Simulation summary

gas-phase dissociation B(NMe2)⁺ → B + NMe2⁺
functional: ωB97M-V//ωB97X-D3(BJ)
remark: not checked against measurements; a ground state's spin is unsure; the ion is taken intact, though it has a lower isomer
E<sub>diss</sub> at 0 K: 5.64 eV

amorphous In-Ga-Zn oxide (In:Ga:Zn = 1:1:4), In atom (neighbours O at 2.10, 2.12, 2.14, 2.24, 2.46 and 2.50 Å; nearest metal Zn at 3.05 Å; 4.4 Å from the defect) at an O vacancy (charge +1; the missing O was bonded to 1 In and 2 Zn; nearest metals Zn at 1.6 Å, Zn at 1.7 Å, Zn at 2.7 Å, In at 3.0 Å and In at 3.1 Å)
functional: LAK on r2SCAN geometries
remark: a learned potential made the glass; it may ionize in a larger cell; this form is never the stable one in HSE06
local s spin magnetization inside the PAW sphere: 0.001 electrons
n<sub>p</sub>↑ − n<sub>p</sub>↓ within the atomic PAW sphere: 0.000 electrons
n<sub>d</sub>↑ − n<sub>d</sub>↓ in the atom's PAW sphere: 0.000 electrons

bare Ru(0001), reaction RuO4 → RuO3* + O* at a full inhibitor layer of aniline (bound by aniline → C6H6N* + ½ H2; 1.9 per nm²), less one molecule per cell,, 1.57 nm² cell
functional: r2SCAN+rVV10
remark: not checked against measurements; an unconfirmed saddle
E<sub>TS</sub> − E(separated reactants): -5.36 eV
ΔE‡ shift of the TS level by the inhibitor (inhibited − uninhibited, best site on each): -0.10 eV

a-InGaZnO<sub>4</sub> cooled at a rate of 3 × 10¹² K/s, Zn atom (neighbours O at 1.97, 2.02, 2.04 and 2.06 Å; nearest metal Zn at 2.80 Å; 4.6 Å from the defect) at an O vacancy (charge +1; the missing O was bonded to 1 Ga and 3 Zn; nearest metals Ga at 1.8 Å, Zn at 2.1 Å, Zn at 2.9 Å, Zn at 3.1 Å and Ga at 3.3 Å)
functional: LAK on r2SCAN geometries
remark: a learned potential made the glass; it may ionize in a larger cell; this form is never the stable one in HSE06
local s spin magnetization inside the PAW sphere: 0.003 electrons
n<sub>p</sub>↑ − n<sub>p</sub>↓ within the atomic PAW sphere: 0.002 electrons
n<sub>d</sub>↑ − n<sub>d</sub>↓ in the atom's PAW sphere: 0.002 electrons